Calculated properties

Q: What does r2SCAN give for LiCa4YMg2S8 (C2/m)?
A: The average volume per atom is 21 A^3/atom.